When a Zn atom (bonded to 5 O; to 4 O without the defect; 3.06 Å from the defect) at interstitial H (charge -1; as H on metal; nearest metals Ga at 1.6 Å, In at 1.9 Å, Ga at 2.7 Å, Zn at 3.1 Å and Ga at 3.2 Å) in amorphous In-Ga-Zn oxide (In:Ga:Zn = 2:2:1) is calculated with r²SCAN (remark: such values missed their lab check; a learned potential made the glass; usually not the lowest form at this charge), the ⁶⁷Zn quadrupole coupling constant (C_Q) is 22.5 MHz and the quadrupolar asymmetry is 0.79.
We ran HSE06 on a pair made of an O-site vacancy and a S-on-O substitution in low quartz (silicon dioxide) (net spin 0 μB at charge 0 and 1 μB at charge -1) (remark: the same atoms are lower as another defect) and found that its ΔQ in the one-dimensional configuration coordinate diagram (0/-1) is 4.33 amu^½ Å and its largest atom displacement on changing charge state, 0/-1 is 0.42 angstrom.
We ran transition-state theory on r²SCAN+rVV10 on the reaction Hf(NEtMe)4 → C12H31HfN4* + H* (by C-H scission; Hf(NEtMe)4 = tetrakis(ethylmethylamido)hafnium) at a full inhibitor layer of butanal (bound by butanal → C4H7O* + ½ H2; 3.8 per nm²) on clean Ru(0001) (1.57 nm² cell, gas at 10 Pa) (remark: not checked against measurements; an unconfirmed saddle; the inhibitors move aside, over an unknown barrier; with estimated vibrations) and found that its Arrhenius E$_{a}$ of the reaction from the adsorbed state at 250 °C is 1.05 eV, its log10 of the first-order pre-exponential factor for reaction of the adsorbed species in s⁻¹ at 250 °C is 9.7, its common logarithm of the forward reaction rate coefficient (per second, from the adsorbed state) at 250 °C is -0.4, its log k$_{b}$ (base 10, backward reaction, s⁻¹) at 250 °C is 10.1 and its log10 of the reactive uptake coefficient at 250 °C is -13.8.
When the gas-phase protolysis MoOCl4 + CH3OH → MoO(CH3O)Cl3 + HCl is calculated with r²SCAN-D4//ωB97X-D3(BJ) (remark: the same calculation in ωB97M-V missed its lab check on activation energies), the enthalpy of the singlet transition state relative to the separated reactants at 298 K is -11.0 kJ/mol.
When the He + S system (two neutral atoms in free space) (lowest electronic state found) is calculated with scalar-relativistic r²SCAN, the HOMO level at 0.05 Å separation is -10.47 eV, the HOMO level at 0.07 Å separation is -10.26 eV, the HOMO level at 0.1 Å separation is -10.03 eV, the HOMO level at 0.125 Å separation is -9.93 eV, the HOMO level at 0.15 Å separation is -9.88 eV and the HOMO level at 0.2 Å separation is -9.82 eV.
We ran optB88-vdW//rev-vdW-DF2 on CCHCHCCHCO/Rh(211) (remark: the same calculation in rev-vdW-DF2 missed its lab check) and found that its reaction energy to form it from the gases CH$_{4}$, H$_{2}$O and H$_{2}$ is 5.89 eV.
We ran r²SCAN+rVV10 on a vacuum-separated Hf$_{0.5}$Zr$_{0.5}$O$_{2}$ (110) slab containing 7 cation layers and constructed from the monoclinic structure (space group P21/c) (Hf and Zr in alternate planes, bare) (remark: not checked against measurements) and found that its avg. cation Bader charge, cation layer no. 7 from higher-vacuum-level surface is 2.58 e.
We ran r²SCAN+rVV10 on polar orthorhombic (Pca21) Hf$_{0.5}$Zr$_{0.5}$O$_{2}$ with Si on 6.25% of the cation sites (clamped to the polar phase's (001) plane at -2% biaxial strain, in its own lowest orientation, one quasi-random Hf15Zr15Si2O64 cell) and found that its CN_eff(O) is 3.1 and its d$_{mean}$(O), bond length is 2.076 angstrom.
When an N atom (bonded to 2 C, and to W of the surface) of intact adsorbed pyridine on clean W(110) (coverage 0.88 per nm²) is calculated with r²SCAN on r²SCAN+rVV10 geometries, the ground-state Bader charge of N is -1.26 e, the q$_{Bader}$(N) with the core hole (hole charge included) is -1.22 e and the number of electrons gained by the adsorbate on core-hole formation from Bader analysis, which overestimates the charge transfer is 0.85.
When N on O's site in monoclinic HfO2 (P21/c) (charge 0, spin 1/2, on the O site with 3 Hf at a mean 2.08 Å, about C1 symmetry, nucleus: O with 3 Hf at 2.03 to 2.15 Å, 2.78 Å from the atom with the most spin) is calculated with DD-PBE0 on HSE06 geometries (remark: this charge is never the stable one), the isotropic hyperfine interaction with the oxygen-17 nucleus is -11.5 MHz, the b(¹⁷O) in A∥ = a + 2b is -5.58 MHz, the ¹⁷O quadrupole coupling constant is 0.91 MHz and the spin density integrated over the atom's Voronoi cell is 0.033 electrons.
We ran LAK on r²SCAN geometries on an O atom (bonded to 1 In and 2 Ga; 3.21 Å from the defect) at interstitial H (charge -1; as H on metal; nearest metals Zn at 1.7 Å, Zn at 1.8 Å, Zn at 2.9 Å, In at 3.0 Å and Ga at 3.6 Å) in a-InGaZnO$_{4}$ at a low density of 5.24 g/cm³ (remark: such values missed their lab check; a learned potential made the glass; usually not the lowest form at this charge; includes a lasting rearrangement of the glass) and found that its ¹⁷O quadrupole coupling constant (C_Q) is 5.81 MHz.
We ran rev-vdW-DF2 on atomic Cl adsorbed on Ir(111) precovered with 5.8 CO per nm² (1.03 nm² cell) and found that its net atoms-in-molecules (AIM) charge of the adsorbate is -0.34 e, its work function change upon adsorption, ΔΦ is 0.00 eV and its highest-frequency harmonic mode of the adsorbate is 232 cm-1.
We ran r²SCAN on a pair made of a N-on-O substitution and a F-on-O substitution in anatase (titania) (charge 0) (remark: such values missed their lab check) and found that its mean initial-state O 1s binding energy shift of 2 atoms at 2.6 Å from the defect centre, relative to the pristine crystal is -0.04 eV, its mean initial-state O 1s binding energy shift of 2 atoms at 2.7 Å from the defect centre, relative to the pristine crystal is 0.01 eV, its ΔE$_{B}$(O 1s) w.r.t. perfect bulk (initial-state approx., 1 atom, 2.9 Å from defect center) is 0.01 eV, its ΔE$_{B}$(O 1s) w.r.t. perfect bulk (initial-state approx., 1 atom, 3.0 Å from defect center) is 0.17 eV, its ΔE$_{B}$(O 1s) w.r.t. perfect bulk (initial-state approx., 1 atom, 3.3 Å from defect center) is -0.14 eV and its ΔE$_{B}$(O 1s) w.r.t. perfect bulk (initial-state approx., 1 atom, 3.4 Å from defect center) is 0.16 eV.
When the reaction MoO2Br2* → MoOBr2* + O* on Mo(110) precovered with 6.2 O per nm² (1.12 nm² cell) is calculated with harmonic transition-state theory on RPBE//rev-vdW-DF2 (remark: the layer rearranges into a higher form than its reference, and a lower one may exist; may be too fast, as any rise to the separated fragments isn't counted), the log10(reaction probability per collision from the gas) at 300 °C, site blocking by the layer ignored is 0.0.
We ran CCSD(T)//ωB97X-D3(BJ) on the gas-phase dissociative ionization e⁻ + TiHF3 → TiF3⁺ + H + 2 e⁻ (remark: not checked against measurements) and found that its thermodynamic threshold (T = 0 K) is 11.82 eV.
When Al-substituting Sn at the [001] symmetric tilt Σ5 (310) grain boundary in CsCl-type NiAl (substituting on the most open Al site, one solute atom per 0.78 nm²) is calculated with r²SCAN (remark: not checked against measurements), the ΔE$_{seg}$ from a substitutional site in bulk NiAl (negative = attractive) is -0.89 eV.
When the gas-phase reaction InBr3 + H2S → InBr2(SH) + HBr is calculated with r²SCAN-D4//PBE0-D3(BJ) (remark: not checked against measurements; the saddle lies below the separated products; the barrier from the reactants' complex may be much higher), the single-step enthalpy of the transition state relative to separated reactants at 298 K is 2.2 kJ/mol.
When one H2O inserted into the amorphous Ga$_{2}$O$_{3}$ network as either an intact molecule or a pair of hydroxyls (at a site beside a void where it rests at charge 0 as two hydroxyls, with O bonded to Ga at 1.93 Å, Ga at 2.07 Å, Ga at 2.23 Å, and O bonded to Ga at 1.98 Å, Ga at 2.05 Å, Fermi level at the conduction band minimum, against water vapour) is calculated with DD-PBE0 (remark: a learned potential made the glass; not checked against measurements, and a related check on crystals missed; without dispersion; one site in one model), the defect formation energy E^f[X^q] for q = 0 is -0.74 eV.
When the band of the O-H stretch of hydrogen-bonded OH bonded to two Al (one mode per cell) at the reacting site after the step O-H* + O-HfCl3* → (O)2HfCl2* + HCl (earlier: HfCl4 binds at O-H and loses Cl as HCl) on hydroxyl-terminated α-Al$_{2}$O$_{3}$(0001) (15.3 μ-OH/nm²) (1.4 nm² cell) is calculated with r²SCAN+rVV10 (remark: such values missed their lab check in r2SCAN+rVV10; the product may have lower forms), the ω$_{harm}$ is 3657 cm-1 and the vibrational wavenumber in the harmonic approximation with hydrogen exchanged for deuterium is 2663 cm-1.
When the gas-phase reaction Al(CH3)3 + Si(OH)3(Si(OH)3) → Al(Si(OH)3)(CH3)2 + Si(OH)3(CH3) (second reactant: a molecular model of an oxygen vacancy, which is an Si-Si bond; surface modeled: silica) is calculated with ωB97X-D3(BJ), the d(Al–Si) of the new bond in the first product is 2.45 angstrom, the Mayer bond index for the Al-Si bond formed in the first product is 0.88, the Hirshfeld partial charge on the Al atom of the first product is 0.51 e, the Si-C bond length in the second product (bond formed by the reaction) is 1.85 angstrom, the Mayer bond order of the new Si-C bond in the second product is 1.15 and the Si Hirshfeld charge (product 2) is 0.52 e.
We ran r²SCAN-D4/SMD//B3LYP-D4 on the breaking of the silicon-silicon bond in Si(SiH$_{3}$)$_{2}$(OH)-SiH$_{3}$ (a molecular model of silicon) by liquid water (6 further explicit waters, in pure water, associative path) (remark: this method missed its lab check; the change with temperature is unreliable) and found that its log10(k$_{Eyring}$/s⁻¹) per bond at 80 °C in pure water is -1.3 and its log10(k$_{Eyring}$/s⁻¹) per bond at 160 °C in pure water is -0.6.
We ran PBE0-D3(BJ)//ωB97X-D3(BJ) on the gas-phase dissociation HCOOMe → OCH3 + HCO (parent molecule: methyl formate) (remark: not checked against measurements) and found that its bond dissociation energy at 0 K is 4.14 eV.
When the elementary step NH$_{2}$* + O* → NH* + OH* on N/Ti-terminated TiN(100) is calculated with harmonic transition-state theory on r²SCAN+rVV10//rev-vdW-DF2 (remark: the same calculation in rev-vdW-DF2 missed its lab check on barriers), the log10 of the site-normalized forward rate constant in s⁻¹ at unit coverages, 200 °C is 6.3, the log10 of the site-normalized forward rate constant in s⁻¹ at unit coverages, 300 °C is 7.3, the log10 of the site-normalized forward rate constant in s⁻¹ at unit coverages, 400 °C is 8.0 and the base-10 logarithm of the per-site reverse rate constant in s⁻¹ at 300 °C and unit coverages is 12.5.
When an unsaturated Si bond (backing atoms Ge, Ge, Si) in the vicinity of the boundary between HfO$_{2}$/SiO$_{2}$ and Si$_{0.75}$Ge$_{0.25}$(001) constrained to the Si in-plane lattice parameter (0.6 Å into the Si0.75Ge0.25 from interface 4, the lower (001) face of Si0.75Ge0.25 against SiO2, total charge 0, reaction: Si-H + H′2 → Si-H′ + HH′) is calculated with HISS + transition-state theory with a kT/h prefactor (remark: one path at one site in one model; more than one step, with one saddle converged; the same calculation in HSE06 missed its lab check), the log10 of the ZPE-corrected forward rate constant in s⁻¹ at 125 °C is -25.7, the log10 of the ZPE-corrected forward rate constant in s⁻¹ at 400 °C is -9.7, the log10 of the backward rate constant in s⁻¹, including ZPE correction, at 125 °C is -25.7 and the log10 of the backward rate constant in s⁻¹, including ZPE correction, at 400 °C is -9.7.